Computed values

Compound; Symmetry; Theory; Result
orthorhombic Ag2Ca5Si2; Cmce; r2SCAN; ρλ along the worst axis 41.3 ×10⁻¹⁶ Ω m²
monoclinic CdAg2GeTeSe3; Cm; r2SCAN+rVV10; "effective mass of electrons along the crystallographic b axis 0.056 mₑ; electron effective mass at 13° from the a axis 0.079 mₑ; me* (13° from c*) 0.092 mₑ"